{"compound": "CH3NH2(ads) → CH3(ads) + NH2(ads) on Ru(10-15)", "method": "rev-vdW-DF2", "remark": "not checked against measurements", "ΔE_r (each adsorbed species calculated separately) [eV]": -0.94}